The germanium–scandium complex (Ge_{Si}–Sc_{Si}) in 4H-SiC was studied in DFT (r2SCAN), where its transition level above valence band (0/-1) equals 0.23 eV.
Within hybrid DFT (HSE06), the (11-1) surface of NiV2O6 (C2/c) (terminated by O over V, from the bulk band edges) is found to have an ionization energy of 9.3 eV.
Within DFT (r2SCAN), the (110) surface of Ca3Bi2O7 (Cmc21) (terminated by O over Ca (out of CaO) and O) is found to have an outer atoms move out from slab middle (O) of -0.58 Å.
Within DFT (r2SCAN), Ca3IrO6 (R-3) is found to have a calculated band gap of 1.0 eV.
The random-alloy phase of Mg0.875Cu0.125O (Fm-3m) was studied in DFT (r2SCAN), where its mean sizes of spin moments in atomic spheres (Cu) equals 0.66 μB.
Within r2SCAN+rVV10 with HSE06 band edges, Li on Mg's site in Mg2Cd3Se5 (I-4m2) (remark: further charges may be stable) is found to have a unpaired electrons (charge 0) of 1 and a unpaired electrons (charge -1) of 0.00.
The (011) surface of ZnSO4 (Pnma) (ending in half a plane of ZnO2 over O, from the bulk band edges) was studied in hybrid DFT (HSE06), where its electron affinity equals 3.3 eV.
A nitrogen-site vacancy (V_{N}) in ZnGaON (Pca21) was studied in hybrid DFT (HSE06) (remark: further charges may be stable), where its transition level above valence band (+3/+1) equals 0.70 eV, its transition level below conduction band (+3/+1) equals 1.97 eV, its transition level above valence band (+1/0) equals 2.65 eV and its transition level below conduction band (+1/0) equals 0.03 eV.